First-principles data

| crystal | case | theory | remark | ¹⁷O quadrupole coupling constant (C_Q) [MHz] |
|---|---|---|---|---|
| amorphous oxide with a metal composition of In:Ga:Zn = 1:4:1 | O atom (bonded to 1 In and 2 Ga; 3.72 Å from the defect) at interstitial H (charge +1; as a hydroxyl; nearest metals Ga at 2.4 Å, Zn at 2.5 Å, In at 2.6 Å, In at 2.8 Å and Zn at 3.4 Å) | LAK on r2SCAN geometries | such values missed their lab check; a learned potential made the glass | 5.63 |